First-principles data

| crystal | system | functional | remark | oxygen 1s ionisation energy referred to the adsorbate-free surface's vacuum level after calibration against a single measured line [eV] | O 1s chemical shift referenced to the substrate's own O 1s line [eV] |
|---|---|---|---|---|---|
| α-cristobalite SiO<sub>2</sub> (101) with silanol number α<sub>OH</sub> = 4.9 nm⁻² (single silanols) | O atom (in a molecule with no bond to the surface; bonded to C and Si; accepting an H bond from O) of intact adsorbed (3-aminopropyl)triethoxysilane, coverage 0.61 per nm² | HSE06 ΔSCF on r²SCAN+rVV10 geometries | its lab check passed, but had no case like this | 537.78 | -0.18 |